Calculated properties

Formula & Case & Functional & Remark & Transition-state destabilisation relative to the clean surface, both energies referenced to the gas (positive = less stable) [eV] \\
\hline
the reaction H2* → 2 H* on Si-terminated Mo3Si(110) precovered with 8.9 Si per nm² & 1.35 nm² cell & optB88-vdW//rev-vdW-DF2 & the same calculation in rev-vdW-DF2 missed its lab check on clean surfaces' barriers; DFT didn't follow the whole path; it binds differently on the clean surface & 0.42 \\
reaction Co(tmeda)Cl2* → CoCl2* + tmeda* on Si-terminated CoSi2(111) precovered with 2.7 N(CH3)2 per nm² & 1.49 nm² cell, tmeda: tetramethylethylenediamine & r²SCAN+rVV10//rev-vdW-DF2 & the same calculation in rev-vdW-DF2 missed its lab check on clean surfaces' barriers; the clean surface was searched harder than the layer; DFT didn't follow the whole path; it binds differently on the clean surface; further bonds break past the saddle & 1.20 \\
N$_2$H$_4$* decomposition to NH$_2$NH* and H* on the (111) face of iridium carrying 1.9 acetylacetonate groups per square nanometer & 1.61 nm² cell, acac: acetylacetonate & rev-vdW-DF2 & this method missed its lab check on clean surfaces' barriers; the clean surface's cell may differ in width & 0.11 \\
the reaction Sc(N(CH3)2)3* → Sc(N(CH3)2)2* + N(CH3)2* on Al/Sc-terminated Al3Sc(111) precovered with 6.9 CH3 per nm² & 2.03 nm² cell & rev-vdW-DF2 & this method missed its lab check on clean surfaces' barriers; getting through the layer probably has a higher barrier; it binds differently on the clean surface & 1.69 \\
reaction Ni(Me-amd)2* + H* → Ni(Me-amd)* + HMe-amd* on Ni/Si-terminated NiSi(111) precovered with 2.6 H per nm² & 1.54 nm² cell, HMe-amd: N,N'-dimethylacetamidine, Me-amd: N,N'-dimethylacetamidinate & optB88-vdW//rev-vdW-DF2 & the same calculation in rev-vdW-DF2 missed its lab check on clean surfaces' barriers; the clean surface's cell may differ in width & 0.26 \\
reaction C2* → 2 C* on Al/Co-terminated CoAl(110) precovered with 14.3 Al per nm² & in-plane cell area 0.91 nm² & rev-vdW-DF2 & this method missed its lab check on clean surfaces' barriers; the barrier may be too high, as the path starts above the reactants' lowest state; the surface itself rearranges & 0.17 \\
reaction chd* → cyclo[CH2CHCHCHCHCH]* + H* on Ru(0001) precovered with 1.9 (Cp) per nm² & 1.59 nm² cell, chd: 1,3-cyclohexadiene & RPBE//rev-vdW-DF2 & the clean surface's cell may differ in width & 0.75 \\
Mo(acac)3* → Mo(acac)2* + acac* on H-precovered Mo(110) (9.1 H/nm²) & 1.75 nm² cell, acac: acetylacetonate & r²SCAN+rVV10//rev-vdW-DF2 & the same calculation in rev-vdW-DF2 missed its lab check on clean surfaces' barriers; it binds differently on the clean surface & 0.81 \\
cleavage of SiCl$_4$* into SiCl$_3$* and Cl* on the (100) face of Co/Si-terminated CoSi predosed with 0.6 iPr-dad per square nanometre & 1.56 nm² cell, iPr-dad: 1,4-diisopropyl-1,4-diazabutadiene & r²SCAN+rVV10//rev-vdW-DF2 & the same calculation in rev-vdW-DF2 missed its lab check on clean surfaces' barriers; DFT didn't follow the whole path; the slab's lower magnetic state isn't used; the clean surface's cell may differ in width & -0.37 \\
reaction Al(CH3)3* → Al(CH3)2* + CH3* on Al/Ni-terminated NiAl(110) precovered with 2.4 dmap per nm² & 1.64 nm² cell, dmap: 1-dimethylamino-2-propoxide & rev-vdW-DF2 & this method missed its lab check on clean surfaces' barriers; the layer has a lower arrangement that the search missed; the saddle has no imaginary mode on a rigid slab; it binds differently on the clean surface; the clean surface's cell may differ in width & 0.65 \\
RhF$_6$* → RhF$_5$* + F* on Rh(111) precovered with 6.0 NH/nm² & in-plane cell area 1.01 nm² & rev-vdW-DF2 & this method missed its lab check on clean surfaces' barriers; the layer rearranges into a higher form than its reference, and a lower one may exist; it binds differently on the clean surface & -0.34 \\
the reaction WF6* → WF5* + F* on Si-terminated tetragonal WSi2(112) precovered with 4.8 CH3 per nm² & 1.24 nm² cell & rev-vdW-DF2 & this method missed its lab check on clean surfaces' barriers; the layer rearranges into a higher form than its reference, and a lower one may exist; DFT didn't follow the whole path; it binds differently on the clean surface; the clean surface's value is doubtful & 2.16 \\
reaction SiH$_2$I$_2$* → SiH$_2$I* + I* on Si-terminated tetragonal MoSi$_2$(112) precovered with 1.8 C$_6$H$_6$ per nm² & in-plane cell area 1.65 nm² & r²SCAN+rVV10//rev-vdW-DF2 & the same calculation in rev-vdW-DF2 missed its lab check on clean surfaces' barriers; the clean surface's cell may differ in width & 0.15 \\
reaction SiH3N(CH3)2* → N(CH3)2* + SiH3* on Ni-terminated δ-Ni2Si(100) (axes b < a < c) precovered with 13.4 Si per nm² & in-plane cell area 1.05 nm² & RPBE//rev-vdW-DF2 & the surface itself rearranges; it binds differently on the clean surface & 0.74 \\
reaction Cu(Me-amd)* → Cu* + Me-amd* on Al-terminated θ-CuAl2(001) precovered with 6.8 CH3 per nm² & 1.46 nm² cell, Me-amd: N,N'-dimethylacetamidinate & r²SCAN+rVV10//rev-vdW-DF2 & the same calculation in rev-vdW-DF2 missed its lab check on clean surfaces' barriers; the saddle has no imaginary mode on a rigid slab; the surface itself rearranges; the layer rearranges into a higher form than its reference, and a lower one may exist; the clean surface was searched harder than the layer & 0.61 \\
the reaction SiH3N(CH3)2* → N(CH3)2* + SiH3* on Si-terminated C54-TiSi2(111) precovered with 10.3 Cl per nm² & 1.36 nm² cell & optB88-vdW//rev-vdW-DF2 & the same calculation in rev-vdW-DF2 missed its lab check on clean surfaces' barriers; the layer has a lower arrangement that the search missed; the barrier may be too high, as the path starts above the reactants' lowest state; the surface itself rearranges; counts from the reactant's rearranged layer; the top may be too high, as its layer is in a higher form than the reactant's; may include a further rebuilding of the surface; DFT didn't follow the whole path; it binds differently on the clean surface; the clean surface's value is doubtful & 2.70 \\